Calculated properties

tetragonal TiRhPtAu (I-4m2) was studied in r²SCAN, where its ε″ (interband, 3 eV) equals 31 and its ε″ (interband, 5 eV) equals 7.1.

Within r²SCAN, orthorhombic Hf3Cu4Si4 (Immm) is found to have an ε″ (interband, 0.5 eV) of 43, an ε″ (interband, 0.75 eV) of 23, an ε″ (interband, 1 eV) of 20, an ε″ (interband, 1.25 eV) of 20, an ε″ (interband, 1.5 eV) of 17 and an ε″ (interband, 2 eV) of 19.

Within r²SCAN, orthorhombic Zr3NiN (Cmcm) is found to have an ε″ (interband, 3 eV) of 12 and an ε″ (interband, 5 eV) of 9.3.

orthorhombic VMo2 (Cmcm) was studied in r²SCAN, where its ε″ (interband, 0.5 eV) equals 55, its ε″ (interband, 0.75 eV) equals 41, its ε″ (interband, 1 eV) equals 40, its ε″ (interband, 1.25 eV) equals 39, its ε″ (interband, 1.5 eV) equals 34 and its ε″ (interband, 2 eV) equals 28.

orthorhombic La4Pd3Ga (Pmm2) was studied in r²SCAN, where its ε″ (interband, 0.5 eV) equals 75, its ε″ (interband, 0.75 eV) equals 49, its ε″ (interband, 1 eV) equals 37, its ε″ (interband, 1.25 eV) equals 26, its ε″ (interband, 1.5 eV) equals 20 and its ε″ (interband, 2 eV) equals 15.

tetragonal Hf3Rh2Cu (P4/mmm) was studied in r²SCAN, where its ε″ (interband, 0.5 eV) equals 102, its ε″ (interband, 0.75 eV) equals 50, its ε″ (interband, 1 eV) equals 35, its ε″ (interband, 1.25 eV) equals 31, its ε″ (interband, 1.5 eV) equals 22 and its ε″ (interband, 2 eV) equals 11.

Within r²SCAN, Mg2RhCu3 (R-3m) is found to have an ε″ (interband, 3 eV) of 7.4 and an ε″ (interband, 5 eV) of 5.4.

Within r²SCAN, monoclinic Ba2RhAg2 (C2/m) is found to have an ε″ (interband, 0.5 eV) of 30, an ε″ (interband, 0.75 eV) of 25, an ε″ (interband, 1 eV) of 20, an ε″ (interband, 1.25 eV) of 17, an ε″ (interband, 1.5 eV) of 17 and an ε″ (interband, 2 eV) of 13.

Within r²SCAN, Sr2Pd4InGe3 (P-4m2) is found to have an ε″ (interband, 0.5 eV) of 84, an ε″ (interband, 0.75 eV) of 49, an ε″ (interband, 1 eV) of 31, an ε″ (interband, 1.25 eV) of 23, an ε″ (interband, 1.5 eV) of 17 and an ε″ (interband, 2 eV) of 11.

rhombohedral La3RhPt8 (R-3m) was studied in r²SCAN, where its ε″ (interband, 0.5 eV) equals 77, its ε″ (interband, 0.75 eV) equals 53, its ε″ (interband, 1 eV) equals 40, its ε″ (interband, 1.25 eV) equals 33, its ε″ (interband, 1.5 eV) equals 37 and its ε″ (interband, 2 eV) equals 23.

orthorhombic Ba5CaMg6 (Immm) was studied in r²SCAN, where its ε″ (interband, 0.5 eV) equals 63, its ε″ (interband, 0.75 eV) equals 34, its ε″ (interband, 1 eV) equals 16, its ε″ (interband, 1.25 eV) equals 11, its ε″ (interband, 1.5 eV) equals 10 and its ε″ (interband, 2 eV) equals 13.

cubic Ba2RhPtZn6 (Fm-3m) was studied in r²SCAN, where its ε″ (interband, 0.5 eV) equals 4.8, its ε″ (interband, 0.75 eV) equals 14, its ε″ (interband, 1 eV) equals 10, its ε″ (interband, 1.25 eV) equals 3.2, its ε″ (interband, 1.5 eV) equals 3.2 and its ε″ (interband, 2 eV) equals 9.0.

tetragonal TaPdPtCu (I-4m2) was studied in r²SCAN, where its ε″ (interband, 0.5 eV) equals 49, its ε″ (interband, 0.75 eV) equals 36, its ε″ (interband, 1 eV) equals 33, its ε″ (interband, 1.25 eV) equals 28, its ε″ (interband, 1.5 eV) equals 24 and its ε″ (interband, 2 eV) equals 20.

Within r²SCAN, Pt2Ag4Au3 (C2/m) is found to have an ε″ (interband, 3 eV) of 9.5 and an ε″ (interband, 5 eV) of 5.0.

Pt2GaCrO8 (Cmmm) was studied in r²SCAN, where its ε″ (interband, 3 eV) equals 4.5 and its ε″ (interband, 5 eV) equals 6.3.

Within r²SCAN, orthorhombic LiMnH3 (Pmmn) is found to have an ε″ (interband, 3 eV) of 5.2 and an ε″ (interband, 5 eV) of 4.4.